Calculated properties

hybrid DFT (HSE06) run on monoclinic Cu2MgSiSeS3 (space group Cm) finished: calculated band-gap energy = 2.73 eV